Computed values

- ThAc<sub>2</sub>LaP<sub>4</sub> (P2/m): r2SCAN+rVV10 NN Th–P separation 2.95 angstrom, NN La–P separation 3.01 angstrom, NN Ac–P separation 3.09 angstrom
- CoBa<sub>4</sub>I<sub>2</sub>O<sub>12</sub> (R-3m): r2SCAN meta-GGA NN I–O separation 1.86 angstrom, NN Co–O separation 2.13 angstrom, NN Ba–O separation 2.77 angstrom
- MnPt2Cu5 (Pbam): r2SCAN meta-GGA first-neighbor distance r(Cu–Cu) 2.59 angstrom, NN Pt–Cu separation 2.60 angstrom, NN Mn–Pt separation 2.63 angstrom
- TiPdPt (Pnma): r2SCAN meta-GGA NN Ti–Pd separation 2.65 angstrom, NN Ti–Pt separation 2.65 angstrom
- Au<sub>8</sub>AgCu<sub>2</sub> (Cmmm): r2SCAN meta-GGA first-neighbor distance r(Cu–Cu) 2.44 angstrom, NN Cu–Au separation 2.54 angstrom, first-neighbor distance r(Au–Au) 2.73 angstrom, NN Ag–Au separation 2.77 angstrom
- SnTi<sub>2</sub>Hf (Cmcm): r2SCAN meta-GGA NN Hf–Ti separation 2.81 angstrom, NN Ti–Sn separation 2.91 angstrom
- GaCe<sub>3</sub>Br<sub>3</sub> (Pm-3m): r2SCAN+rVV10 NN Ce–Br separation 3.02 angstrom, NN Ce–Ga separation 3.02 angstrom
- TaSi2 (I4/mmm): r2SCAN meta-GGA first-neighbor distance r(Si–Si) 2.67 angstrom, NN Ta–Si separation 2.69 angstrom
- PtNiMn<sub>2</sub>Sb<sub>2</sub> (R3m): r2SCAN meta-GGA NN Mn–Ni separation 2.53 angstrom, NN Ni–Sb separation 2.53 angstrom, NN Mn–Pt separation 2.65 angstrom
- Al<sub>2</sub>ZnAgMg (I4mm): r2SCAN meta-GGA NN Ag–Zn separation 2.54 angstrom, NN Zn–Al separation 2.59 angstrom, NN Mg–Zn separation 2.98 angstrom
- Au<sub>2</sub>Ni<sub>2</sub>La<sub>3</sub> (C2/m): r2SCAN meta-GGA first-neighbor distance r(Ni–Ni) 2.37 angstrom, NN Ni–Au separation 2.71 angstrom, NN La–Ni separation 2.90 angstrom
- NiRh2 (Immm): r2SCAN meta-GGA first-neighbor distance r(Rh–Rh) 2.60 angstrom, NN Ni–Rh separation 2.62 angstrom
- InCe<sub>2</sub>Br<sub>8</sub> (C2/m): r2SCAN+U NN In–Br separation 2.77 angstrom, NN Ce–Br separation 2.91 angstrom
- ZnRu<sub>2</sub>Mn (P4/mmm): r2SCAN meta-GGA NN Mn–Ru separation 2.56 angstrom, NN Ru–Zn separation 2.61 angstrom
- SnAu (Pnma): r2SCAN meta-GGA NN Au–Sn separation 2.82 angstrom
- Ga<sub>4</sub>Cu<sub>4</sub>La<sub>3</sub> (Immm): r2SCAN meta-GGA NN Cu–Ga separation 2.49 angstrom, NN La–Cu separation 3.20 angstrom
- CrInSe<sub>3</sub> (P2<sub>1</sub>/m): r2SCAN+rVV10 NN Cr–Se separation 2.53 angstrom, NN In–Se separation 2.57 angstrom
- PdHf<sub>2</sub>N (Cmcm): r2SCAN meta-GGA NN Hf–N separation 2.23 angstrom, first-neighbor distance r(Pd–Pd) 2.71 angstrom
- Rb2Np2O7 (Imma): r2SCAN+U NN Np–O separation 1.83 angstrom, NN Rb–O separation 2.75 angstrom
- Sn<sub>3</sub>PtSc<sub>3</sub> (C2/m): r2SCAN meta-GGA NN Pt–Sn separation 2.65 angstrom, NN Sc–Pt separation 2.87 angstrom, NN Sc–Sn separation 2.89 angstrom
- LiTeO2Br (P21/m): r2SCAN+rVV10 NN Te–O separation 1.85 angstrom, NN Li–O separation 1.97 angstrom, NN Li–Br separation 2.63 angstrom
- ScBaKCl<sub>6</sub> (P-31c): r2SCAN+rVV10 NN Sc–Cl separation 2.49 angstrom, NN Ba–Cl separation 3.07 angstrom, NN K–Cl separation 3.10 angstrom
- C<sub>6</sub>H<sub>14</sub>N<sub>2</sub> (P2<sub>1</sub>/c): r2SCAN+rVV10 NN C–H separation 1.09 angstrom, NN C–N separation 1.45 angstrom
- UCeRb<sub>2</sub>O<sub>6</sub> (Fm-3m): r2SCAN meta-GGA NN U–O separation 2.09 angstrom, NN Ce–O separation 2.26 angstrom, NN Rb–O separation 3.08 angstrom